Simulation summary

ordered Zn₀.₅Cd₀.₅In₂O₄ [F4̄3m, #216] was studied in LDA (remark: doubtful: it includes the strain energy of another functional's geometry), where its ΔE_f equals -1.80 eV/atom. Within WC, TiMoCo4 [R-3m] (remark: doubtful: it includes the strain energy of another functional's geometry) is found to have a ΔE_f of -0.15 eV/atom. Ag₂Pb [Fm3̄m, #225] was studied in PET-MAD-S 1.6 (machine-learned potential), where its ΔE_f equals 0.33 eV/atom. HfSe₄Ta [P6̄m2, #187] was studied in PBE+D3(BJ), where its ΔE_f equals -0.97 eV/atom. TaMoC2 [P4/mmm] was studied in PBE, where its ΔE_f equals -0.27 eV/atom. Within RPBE, Ag₂CuNi₃Sn₂ [Pm, #6] (remark: doubtful: it includes the strain energy of another functional's geometry) is found to have a ΔE_f of 0.10 eV/atom. Cd₂O₄SnZn [Amm2, #38] was studied in PBEsol (remark: doubtful: it includes the strain energy of another functional's geometry), where its ΔE_f equals -1.05 eV/atom. Within PET-OMat-S (machine-learned potential), GeNiPtSi [Pmn2₁, #31] is found to have a ΔE_f of -0.46 eV/atom. Within PBE, a 2D sheet of Bi₂SSe₂ is found to have a ΔE_f of -0.39 eV/atom. TiVO4 [I-4m2] was studied in PBE, where its ΔE_f equals -2.65 eV/atom. 2H-CuGaO₂ was studied in LDA (remark: doubtful: it includes the strain energy of another functional's geometry), where its ΔE_f equals -1.56 eV/atom. Within PBEsol, In4PAs2Sb [R3m] is found to have a ΔE_f of -0.14 eV/atom. Within r²SCAN+rVV10, P₃Ta₂V [P6̄, #174] is found to have a ΔE_f of -0.37 eV/atom. Pb2ZrSnO6 [Amm2] was studied in SevenNet-l3i5 (machine-learned potential), where its ΔE_f equals -1.90 eV/atom. Within SevenNet-0 (machine-learned potential), MoSi₈Ti₃ [Amm2, #38] is found to have a ΔE_f of -0.54 eV/atom. Within PBE, CdZnS2 [P-4m2] is found to have a ΔE_f of -0.70 eV/atom. Within r²SCAN, AlCa₃ [Fm3̄m, #225] is found to have a ΔE_f of -0.05 eV/atom. Within PBE, AgK₅S₃ [P6̄2m, #189] (remark: doubtful: it includes the strain energy of another functional's geometry) is found to have a ΔE_f of -0.82 eV/atom. Ge₆PbSi₅ [Cm, #8] was studied in r²SCAN (remark: doubtful: it includes the strain energy of another functional's geometry), where its ΔE_f equals 0.10 eV/atom. BrCuO₂Sr₂ [R3̄m, #166] was studied in PBEsol, where its ΔE_f equals -2.15 eV/atom. Within PET-MAD-S 1.6 (machine-learned potential), Te₅Zr [Cmcm, #63] (remark: doubtful: it includes the strain energy of another functional's geometry) is found to have a ΔE_f of -0.58 eV/atom. ordered Sn₀.₈₇₅Si₀.₁₂₅ [Cm, #8] was studied in PBE, where its ΔE_f equals 0.08 eV/atom. Fe2PtPdNi4 [Amm2] was studied in PBEsol, where its ΔE_f equals -0.09 eV/atom. B2 CoFe was studied in optB88-vdW, where its ΔE_f equals -0.03 eV/atom.